vacancy-ordered double perovskite potassium hexachloropalladate(IV), (110) surface plane by r²SCAN+rVV10 → surface energy 0.23 J/m²
TiW$_{3}$ in #71, (010) surface plane by DFT-r2SCAN → surface energy 3.12 J/m²
Zr2TlN MAX phase, (10-12) slab by r²SCAN+rVV10 → surface energy 1.84 J/m²
Mg$_{3}$PdPt$_{4}$ in #55, (010) surface plane by DFT-r2SCAN → surface energy 1.63 J/m²
Ag$_{9}$Au$_{2}$Sb in #12, (001) surface plane by DFT-PBEsol → surface energy 0.40 J/m²
TaAs in I41md, (103) surface by r²SCAN+rVV10 → surface energy 2.34 J/m²
AcPdGe$_{2}$ in #71, (001) surface plane by DFT-r2SCAN → surface energy 0.97 J/m²
CsCu2S2 in I4/mmm, (112) surface by DFT-PBE → surface energy 0.27 J/m²
Ba$_{2}$MgGe$_{2}$ in #127, (110) surface plane by DFT-r2SCAN → surface energy 0.51 J/m²
AgCuO$_{2}$ in #194, (10-10) surface plane by DFT-r2SCAN → surface energy 0.83 J/m²
LaMgNi$_{4}$ in #216, (111) surface plane by DFT-r2SCAN → surface energy 1.56 J/m²
Li$_{2}$AuSn in #216, (110) surface plane by DFT-PBE → surface energy 0.65 J/m²
YHTe in #187, (20-21) surface plane by r²SCAN+rVV10 (remark: may be polar) → surface energy 1.04 J/m²
CaNiGe3 in I4mm, (112) surface, no spin by r²SCAN+rVV10 → surface energy 1.05 J/m²
Ra$_{2}$Ir in #225, (111) surface plane by r²SCAN+rVV10 → surface energy 0.45 J/m²
LiSrPtSb in #216, (210) surface plane by DFT-r2SCAN (remark: perhaps lowered by a distortion) → surface energy 0.27 J/m²